First-principles data

## Ir transport along the (11-21)/[1-100] symmetric tilt grain boundary in hexagonal close-packed Ru
r2SCAN results
remark: this method missed its lab check
E(substitutional Ir) − E(most stable Ir state there): 0.00 eV
E(Ir_Ru + V_Ru pair) − E(most stable Ir state there): 1.86 eV